DFT results

Formula, Case, Theory, Kinetic energy of the Re along the normal (at 15.95 fs) [eV], Kinetic energy of the Re along the normal (at 33.37 fs) [eV], Kinetic energy of the Re along the normal (at 49.44 fs) [eV], Kinetic energy of the Re along the normal (at 71.63 fs) [eV], Kinetic energy of the Re along the normal (at 98.39 fs) [eV], Kinetic energy of the Re along the normal (at 125.72 fs) [eV]
pristine Re(0001), "recoil ejection of Re from the surface, one recoil event of 11.34 eV, momentum normal to the surface and toward the vacuum, outermost Re held to the surface by 9 Re–Re bonds, 0.79 nm² cell at 0 K", r2SCAN molecular dynamics, 10.07, 8.24, 6.58, 4.66, 3.07, 2.05